Task: estimate the DFT-r2SCAN result for RhSi2 (space group Fm-3m).
Answer: relative width of the superconducting gap distribution on the Fermi surface in r2SCAN, with any spin-orbit coupling correction 26 %, defect-free London length λ_L calculated with r2SCAN, including the spin-orbit correction if any 40 nm, coherence length ξ of the defect-free superconductor from r2SCAN, with any correction for spin-orbit interaction 88 nm, λ_ep⟨(ħω)²⟩ in r²SCAN, including any correction for spin–orbit coupling 397 meV², α²F-weighted log-average phonon energy from r2SCAN, including any correction for SOC 12.6 meV and defect-free depairing current density j_dp 70.6 MA/cm²

Task: estimate the DFT-r2SCAN result for Cd2MgTe3 (space group Imm2, #44) (temperature: 300).
Answer: lattice thermal conductivity along the c axis at 300 K (BTE, r2SCAN) 4.92 W/m-K

Q: What does PBEsol, with HSE06's band energies give for BeZnO2 (space group I-42d, #122)?
A: The percentage of hole resistivity due to acoustic phonon scattering (rounded to the nearest 5%) is 15 %, the τ_m (holes) is 15 fs, the hole mobility μ_h along the tetragonal, trigonal or hexagonal c axis is 18 cm²/Vs, the μ_p along the axis of maximum hole mobility, from full matrix elements is 18 cm²/Vs, the abs(S) at n_h = 10¹⁸ cm⁻³ (same model) is 560 uV/K and the density of states effective mass m*_d of holes from HSE06 bands is 1.94 mₑ.

Q: What does DFT-r2SCAN give for half-Heusler SnPtTh?
A: The net spin moment is 0.00 μB per atom.

Task: estimate the DFT-r2SCAN result for TcSb2 (space group Pnnm).
Answer: compression modulus 113 GPa

Q: What does DFT-r2SCAN give for CdPd5P (space group P4/mmm, #123)?
A: The density is 10.34 g/cm^3, the energy relative to competing phases is -32 meV atom⁻¹, the E_coh per atom is 4.05 eV per atom and the DOS(E_F) is 0.30 per eV per atom.

Q: What does DFT-r2SCAN give for SiO2 (space group P212121, #19)?
A: The density is 2.22 g/cm^3, the energy relative to competing phases is 10 meV atom⁻¹ and the E_coh per atom is 6.46 eV per atom.
Measurements on SiO2 (amorphous, silica glass) find a density of 2.21 g/cm³. Measurements on SiO2 (phase not stated) find a cohesive energy of 1857 kJ/mol (atomisation enthalpy).

Q: What does r2SCAN+U with independent particles and HSE06's gap give for FeO (space group C2/c) (gap: HSE06, wavelength: 496, thickness: 200)?
A: The spread in the absorption edge across light polarizations is 0.28 eV, the α at λ = 496 nm is 0.02 per μm, the photovoltaic efficiency limit for an absorber thickness of 200 nm is 1.0 % and the high-frequency dielectric constant ε_∞ in the independent-particle approximation is 4.75.
Measurements on FeO (Fm-3m) find an electronic permittivity of 11.13 (298 K, IR reflectivity).

Task: estimate the r2SCAN+rVV10 with independent particles and HSE06's gap, where absorption reaches 1 per μm result for chalcopyrite-type ZnGeP2 (remark: by direct transitions alone, 0.60 eV above the indirect gap).
Answer: photon energy at α = 1 × 10⁴ cm⁻¹ 2.47 eV

Task: estimate the DFT-r2SCAN result for the (01-12) face of BaCdC2O6 (space group R-3, #148).
Answer: γ_surf 0.49 J m⁻²

Task: estimate the r2SCAN+rVV10 result for Pd3Ca2 (space group R-3m, #166).
Answer: compression modulus 77 GPa

Task: estimate the DFT-HSE06 result for Ca6OS5 (space group C2/m).
Answer: computed band gap 3.47 eV

Task: estimate the DFT-r2SCAN result for Sc2SiTe (space group P63/mmc).
Answer: density 4.40 g/cm^3, energy relative to competing phases 26 meV atom⁻¹, E_coh per atom 4.84 eV per atom and DOS(E_F) 0.17 per eV per atom

Task: estimate the r2SCAN+rVV10 result for Sc2GeSe (space group I41/amd, #141) (temperature: 300) (remark: without scattering by electrons; metallic, and in good metals electrons carry most of the heat; the lattice part leaves out scattering by electrons, so may be too high).
Answer: max. principal κ_L (300 K, BTE, r2SCAN) 30.70 W/m-K, isotropic average of the lattice thermal conductivity tensor at 300 K without isotopic disorder (phonon Boltzmann equation, r2SCAN meta-GGA) 30.69 W/m-K, aa component of the lattice thermal conductivity tensor at 300 K (BTE with r2SCAN force constants) 30.70 W/m-K, b-axis lattice thermal conductivity at 300 K from the Boltzmann transport equation with r2SCAN 30.70 W/m-K and lattice thermal conductivity along the c axis at 300 K (BTE, r2SCAN) 20.82 W/m-K

Task: estimate the r2SCAN+rVV10 result for SnTiO4 (space group I41md, #109).
Answer: E_f -2.62 eV per atom

Q: What does r2SCAN+rVV10 give for Pd3Y3Sb4 (space group I-43d, #220)?
A: The volume is 23.1 Å³ per atom.

Q: What does Meep, on r2SCAN+U with the gap of HSE06 give for V2CuO6 (space group P-1, #2)?
A: The WGP ER (λ = 193 nm) is 42.8 dB and the WGP transmission T (λ = 193 nm) is 27 %.

Task: estimate the r2SCAN+rVV10 result for the (001) face of GeSiTe3 (space group P-1, #2).
Answer: ionization potential (IP) 5.42 eV

Q: What does DFT-r2SCAN give for Zr2Te3 (space group C2/m, #12)?
A: The principal plasma energy ratio ħω_p,mid/ħω_p,max is 0.97, the solar-weighted absorptance of a planar surface is 58 %, the T_vis (daylight, 10 nm thick film) is 53 %, the plasmonic FOM (−Re ε/Im ε) at 633 nm is 0.00, the reflectance (633 nm) is 36 % and the reflectance difference between polarizations at 633 nm is 15 points.

Q: What does DFT-HSE06 give for Tl2B12H12 (space group Fm-3, #202)?
A: The computed lowest direct bandgap is 5.68 eV and the computed E_g (with SOC) is 4.66 eV.

Task: estimate the DFT-r2SCAN result for the (011) face of RhW (space group Pmma, #51).
Answer: vacuum work function 4.60 eV

Task: estimate the DFT-r2SCAN result for Mn3FeAl4 (space group P4/mmm).
Answer: largest atomic magnetic moment 3.15 μ_B, saturation magnetic polarisation J_s 0.06 T, spin polarization ratio at the Fermi energy (absolute value) 18 % and FM stabilisation energy against the most favourable competing order -40 meV per magnetic atom

Task: estimate the anisotropic Eliashberg theory in r2SCAN result for Ni5Si3 (space group P63/mcm).
Answer: superconducting transition temperature from anisotropic Eliashberg theory in r2SCAN, including any correction for spin-orbit coupling 0.0 K

Task: estimate the r2SCAN+U result for HfVO4 (space group P2/c).
Answer: density 7.90 g/cm^3 and energy relative to competing phases 13 meV atom⁻¹